First-principles data

Task: estimate the DFT-PBEsol result for tetragonal perovskite lead titanate ((001) biaxial strain, ε$_∥$ = +1%, ε$_⊥$ = 0).
Answer: calculated E$_g$ (direct) 2.858 eV

Q: What does rev-vdW-DF2 give for Mg2CdZn3O6 (space group P3m1) (-2.4% biaxial strain in the (11-20) plane)?
A: The calculated E$_g$ (direct) is 1.422 eV.

Q: What does HSE06@PBE give for a sheet of YCl3 (+1.5% biaxial strain in its plane)?
A: The calculated E$_g$ (direct) is 6.828 eV.

Task: estimate the HSE06@PBE result for YAlO$_3$ (yttrium orthoaluminate) (space group R$\bar{3}$c) (lattice parameters set to LaAlO$_3$ values).
Answer: calculated E$_g$ (direct) 6.989 eV

Q: What does hybrid DFT (HSE06) give for BiAsSeTe$_2$ (space group R3m) (lattice parameters set to BiSbSeTe$_2$ values)?
A: The calculated E$_g$ (direct) is 0.301 eV.

Task: estimate the DFT (r2SCAN) result for a nanosheet of tin magnesium oxide (SnMgO$_2$).
Answer: calculated E$_g$ (direct) 2.770 eV

Q: What does GW (G0W0@PBE) give for zinc-blende Si$_{0.5}$Ge$_{0.5}$ (space group F$\bar{4}$3m) (biaxially strained by +0.75% in the (001) plane)?
A: The calculated E$_g$ (direct) is 2.169 eV.

Task: estimate the DFT-PBEsol result for HfSiO$_4$ (hafnium silicate) (space group F$\bar{4}$3m).
Answer: calculated E$_g$ (direct) 4.918 eV